First-principles data

Q: What does hybrid DFT (HSE06) give for an O-on-Cl antisite in tetragonal BiOCl in P4/nmm, no. 129 (remark: further charges may be stable)?
A: The transition level ε(3+/2+) measured from the VBM is 0.03 eV, the transition level ε(3+/2+) measured down from the CBM is 3.55 eV, the transition level ε(2+/+) measured from the VBM is 0.50 eV, the transition level ε(2+/+) measured down from the CBM is 3.08 eV, the transition level ε(+/-) measured from the VBM is 1.11 eV and the transition level ε(+/-) measured down from the CBM is 2.48 eV.

Q: What does r²SCAN+rVV10 give for the (011) surface of monoclinic CsSnCl3 in P21/c (ending in Cl over Sn, Cl and Sn)?
A: The out-of-plane displacement of outer chlorine atoms (positive away from the slab centre) is 0.04 angstrom.